First-principles data

With transition-state theory on rev-vdW-DF2//r2SCAN+rVV10, we obtain for the reaction [C6H4N3]* + Ru(EtCp)2 → EtCp* + [C6H4N3]Ru(EtCp) (Ru(EtCp)2 = bis(ethylcyclopentadienyl)ruthenium) at a full inhibitor layer of benzotriazole (bound by benzotriazole + OH* → C6H4N3* + H2O; 2.1 per nm²), less one molecule per cell, on amorphous SiO2 film surface with an areal OH density of 4.1/nm² (1.45 nm² cell, gas at 10 Pa) (remark: not checked against measurements; from a constrained structure, not a true saddle; one patch of a glass that a learned potential made; the reference layer relaxed to a lower form; the separated products may be too high; the slab has a lower form; with estimated vibrations) a log10 of net reaction events per site per second at 150 °C, disregarding competing reactions of -28.1, a log10 of net reaction events per site per second at 250 °C, disregarding competing reactions of -22.1 and a log10 of net reaction events per site per second at 350 °C, disregarding competing reactions of -18.0.
With transition-state theory on optB88-vdW//r2SCAN+rVV10, we obtain for the reaction WF6 → WF5* + F* at a full inhibitor layer of acetic acid (bound by AcOH + OH* → C2H3O2* + H2O; 5.4 per nm²) on amorphous Al2O3 film surface with an areal OH density of 7.2/nm² (1.11 nm² cell, gas at 10 Pa) (remark: not checked against measurements; from a constrained structure, not a true saddle; one patch of a glass that a learned potential made; other bonds change too; the product can fall back, so it assumes a further step that takes 1 s; the reference layer relaxed to a lower form; the slab has a lower form; with estimated vibrations) a log10 of net reaction events per site per second at 250 °C, disregarding competing reactions of -15.8, a log10 of net reaction events per site per second at 400 °C, disregarding competing reactions of -15.2 and a log10 of net reaction events per site per second at 550 °C, disregarding competing reactions of -14.8.
Calculations on the reaction Ta(NtBu)(NMe2)3 → TaC10H27N4* (in which the surface's N-Si bond parts; Ta(NtBu)(NMe2)3 = (tert-butylimido)tris(dimethylamido)tantalum) on amorphous Si3N4 with 4.3 NH2 and 4.3 NH per nm² (1.16 nm² cell, gas at 10 Pa) with transition-state theory on ωB97M-V//r2SCAN+rVV10 (remark: r2SCAN+rVV10 missed its lab check on sticking probabilities; crowded by its periodic images; its edge-sharing tetrahedra may be unusually reactive; one patch of a glass that a learned potential made; other bonds change too; the product can fall back, so it assumes a further step that takes 1 s; the slab has a lower form; with estimated vibrations) yield a log10 of net reaction events per site per second at 150 °C, disregarding competing reactions of -4.2, a log10 of net reaction events per site per second at 250 °C, disregarding competing reactions of -4.2, a log10 of net reaction events per site per second at 350 °C, disregarding competing reactions of -4.4 and a log10 of net reaction events per site per second at 450 °C, disregarding competing reactions of -5.8.